DFT results

[r²SCAN+rVV10] KLiTe [P4/nmm]: me* = 0.28 m0
[DFT-r2SCAN] Re6P13 [R-3, #148]: ρλ product along the least favorable axis = 167 ×10⁻¹⁶ Ω m²